Formula & Space group & Theory & Result \\
\hline
PSe$_2$Zr$_2$ & R$\bar{3}$m, rhombohedral & r2SCAN+rVV10 & colour CIELAB (L*) 63; colour CIELAB (a*) 5; colour CIELAB (b*) -5; colour CIELAB (C*) 7 \\
Ge$_4$TiY & Amm2, orthorhombic & r2SCAN meta-GGA & mean Bader charge (Y) 1.60 e; mean Bader charge (Ti) 1.33 e; mean Bader charge (Ge) -0.73 e \\
Ra$_3$Se$_7$U & Imm2, orthorhombic & r2SCAN+rVV10 & mean Bader charge (Ra) 1.48 e; mean Bader charge (U) 2.00 e; mean Bader charge (Se) -0.92 e \\
ScMn12 & I-4m2 & r2SCAN meta-GGA & energy of formation 0.00 eV/atom \\